Simulation summary

When the aqueous species As(C₆H₄O₂)(OH)₄⁻ (octahedral, singlet, ligand bound by 2 phenolic O; ligand, in any protonation state: catecholate) is calculated with ωB97M-V/SMD//B3LYP-D4 with no outer waters, the lowest Wiberg bond order from As to the ligand's phenolic O is 0.52, the highest Wiberg bond order from As to the ligand's phenolic O is 0.53, the smallest As–O(hydroxide) Wiberg bond index (WBI) is 0.62 and the highest Wiberg bond index (WBI) between As and a hydroxide ligand is 0.65.